{"compound": "a Si dangling bond (backed by three O) with added OH near the interface of SiO2 on the polar faces of 4H-SiC", "system": "4.6 Å into the amorphous SiO2 from interface 1, the Si face, (0001), of 4H-SiC against SiO2", "method": "r²SCAN", "remark": "one site in one model; the site was built around H, so may be tight; a lower structure may be missing; not checked against measurements", "binding energy (positive if bound) relative to a free OH radical (charge 0 before and after) [eV]": 5.95, "binding energy (positive if bound) relative to a free OH radical (Fermi level at the VBM of 4H-SiC) [eV]": 4.45, "binding energy (positive if bound) relative to a free OH radical (Fermi level at mid-gap of 4H-SiC) [eV]": 5.75, "binding energy (positive if bound) relative to a free OH radical (Fermi level at the CBM of 4H-SiC) [eV]": 5.95}
{"compound": "Ge dangling bond (backed by two Ge and one O) with added OH near the interface of Al2O3 on Ge(001)", "system": "0.8 Å deep in Ge, interface 1, top Al2O3/Ge(001) interface", "method": "HISS", "remark": "one site in one model; the site was built around H, so may be tight; a lower structure may be missing; the passivant also bonds to other atoms; not checked against measurements", "binding energy (positive if bound) relative to a free OH radical (charge 0 before and after) [eV]": 4.25, "binding energy (positive if bound) relative to a free OH radical (Fermi level at the VBM of Ge) [eV]": 4.25, "binding energy (positive if bound) relative to a free OH radical (Fermi level at mid-gap of Ge) [eV]": 4.09, "binding energy (positive if bound) relative to a free OH radical (Fermi level at the CBM of Ge) [eV]": 3.62}
{"compound": "Si dangling bond (backed by three O) with added OH near the interface of SiO2 on Si(001)", "system": "3.1 Å into the a-SiO2 from interface 1", "method": "r²SCAN", "remark": "one site in one model; the site was built around H, so may be tight; a lower structure may be missing; not checked against measurements", "binding energy (positive if bound) relative to a free OH radical (charge 0 before and after) [eV]": 6.17, "binding energy (positive if bound) relative to a free OH radical (Fermi level at the VBM of Si) [eV]": 6.17, "binding energy (positive if bound) relative to a free OH radical (Fermi level at mid-gap of Si) [eV]": 6.17, "binding energy (positive if bound) relative to a free OH radical (Fermi level at the CBM of Si) [eV]": 6.17}
{"compound": "In dangling bond (backed by two As and one O) with added OH near the interface of HfO2 on In-terminated InAs(001)", "system": "0.2 Å beneath interface 1 in InAs, upper cation-terminated (001) InAs–HfO2 interface", "method": "HSE06", "remark": "one site in one model; the site was built around H, so may be tight; a lower structure may be missing; the passivant also bonds to other atoms; a nearby site is lower; a lower state of another sort isn't counted; not checked against measurements", "binding energy (positive if bound) relative to a free OH radical (charge 0 before and after) [eV]": 3.80, "binding energy (positive if bound) relative to a free OH radical (Fermi level at the VBM of InAs) [eV]": 2.79, "binding energy (positive if bound) relative to a free OH radical (Fermi level at mid-gap of InAs) [eV]": 2.91, "binding energy (positive if bound) relative to a free OH radical (Fermi level at the CBM of InAs) [eV]": 3.04}